Simulation summary

Formula	Symmetry	Theory	Highest zone-centre vibration of the computed cell [cm⁻¹]
Ti3NbC	Pm-3m	PET-OMat-S (machine-learned potential)	578.4